tungsten digermanide (WGe2) (Pnma)
functional: r2SCAN meta-GGA
net magnetization: 0.00 Bohr magnetons per atom

Mo3Au2Si4 (I4/mmm)
functional: r2SCAN meta-GGA
shear modulus of elasticity: 103 GPa
Young's modulus E: 264 GPa